Simulation summary

r²SCAN gives Sr₄Co₂Fe₂O₁₁ in R-3m, #166 a magnetic moment of 0.00 μB/atom.
r²SCAN gives Gd₂AlGe₂ in C2/c, #15 a magnetic moment of 2.97 μB/atom.